{"compound": "MoSi2", "space_group": "I4/mmm", "system": "Cu on Si's site", "method": "DFT-PBEsol", "remark": "not checked against measurements", "formation energy relative to that of Cu's most stable site (extreme Mo-rich limit, where a native defect costs no energy) [eV]": 0.00, "formation energy relative to that of Cu's most stable site (extreme Si-rich limit, where a native defect costs no energy) [eV]": 3.16, "formation energy relative to that of Cu's most stable site (chemical potentials midway between their two extremes) [eV]": 0.00}
{"compound": "dinickel silicide", "space_group": "Pnma", "system": "Cu(Si)", "method": "RPBE", "remark": "not checked against measurements", "formation energy relative to that of Cu's most stable site (extreme Ni-rich limit, where a native defect costs no energy) [eV]": 0.00, "formation energy relative to that of Cu's most stable site (extreme Si-rich limit, where a native defect costs no energy) [eV]": 2.13, "formation energy relative to that of Cu's most stable site (chemical potentials midway between their two extremes) [eV]": 0.60}
{"compound": "zirconium disilicide", "space_group": "Cmcm", "system": "off-center Cu_Zr", "method": "RPBE", "remark": "not checked against measurements", "formation energy relative to that of Cu's most stable site (extreme Zr-rich limit, where a native defect costs no energy) [eV]": 3.81, "formation energy relative to that of Cu's most stable site (extreme Si-rich limit, where a native defect costs no energy) [eV]": 0.00, "formation energy relative to that of Cu's most stable site (chemical potentials midway between their two extremes) [eV]": 1.59}
{"compound": "RhAl", "space_group": "Pm-3m", "system": "Cu on Rh's site", "method": "DFT (r2SCAN)", "remark": "not checked against measurements", "formation energy relative to that of Cu's most stable site (extreme Rh-rich limit, where a native defect costs no energy) [eV]": 2.51, "formation energy relative to that of Cu's most stable site (extreme Al-rich limit, where a native defect costs no energy) [eV]": 0.00, "formation energy relative to that of Cu's most stable site (chemical potentials midway between their two extremes) [eV]": 0.87}
{"compound": "niobium disilicide", "space_group": "P6_222", "system": "Cu(Si)", "method": "DFT (r2SCAN)", "remark": "not checked against measurements", "formation energy relative to that of Cu's most stable site (extreme Nb-rich limit, where a native defect costs no energy) [eV]": 0.00, "formation energy relative to that of Cu's most stable site (extreme Si-rich limit, where a native defect costs no energy) [eV]": 2.43, "formation energy relative to that of Cu's most stable site (chemical potentials midway between their two extremes) [eV]": 0.00}
{"compound": "cobalt disilicide", "space_group": "Fm-3m", "system": "Cu(Co)", "method": "RPBE", "remark": "not checked against measurements", "formation energy relative to that of Cu's most stable site (extreme Co-rich limit, where a native defect costs no energy) [eV]": 0.00, "formation energy relative to that of Cu's most stable site (extreme Si-rich limit, where a native defect costs no energy) [eV]": 0.00, "formation energy relative to that of Cu's most stable site (chemical potentials midway between their two extremes) [eV]": 0.00}
{"compound": "RuAl", "space_group": "Pm-3m", "system": "Cu on Al's site", "method": "DFT-PBEsol", "remark": "not checked against measurements", "formation energy relative to that of Cu's most stable site (extreme Ru-rich limit, where a native defect costs no energy) [eV]": 0.00, "formation energy relative to that of Cu's most stable site (extreme Al-rich limit, where a native defect costs no energy) [eV]": 2.14, "formation energy relative to that of Cu's most stable site (chemical potentials midway between their two extremes) [eV]": 1.00}
{"compound": "platinum silicide", "space_group": "Pnma", "system": "Cu(Si)", "method": "DFT (r2SCAN)", "remark": "not checked against measurements; the crystal distorts easily, so it may depend on the cell", "formation energy relative to that of Cu's most stable site (extreme Pt-rich limit, where a native defect costs no energy) [eV]": 0.00, "formation energy relative to that of Cu's most stable site (extreme Si-rich limit, where a native defect costs no energy) [eV]": 0.25, "formation energy relative to that of Cu's most stable site (chemical potentials midway between their two extremes) [eV]": 0.00}
{"compound": "Mo3Al", "space_group": "Pm-3n", "system": "Cu(Mo)", "method": "RPBE", "remark": "not checked against measurements", "formation energy relative to that of Cu's most stable site (extreme Mo-rich limit, where a native defect costs no energy) [eV]": 2.05, "formation energy relative to that of Cu's most stable site (extreme Al-rich limit, where a native defect costs no energy) [eV]": 0.00, "formation energy relative to that of Cu's most stable site (chemical potentials midway between their two extremes) [eV]": 0.79}